## Ga3AlP4 (P-43m), interstitial Li, an ordered alloy
DD-RSH-CAM + a hydrogenic model with r²SCAN's band mass results
remark: a lower state may be missing; this method missed its lab check
transition level above valence band (+1/0): 2.33 eV
transition level below conduction band (+1/0): 0.04 eV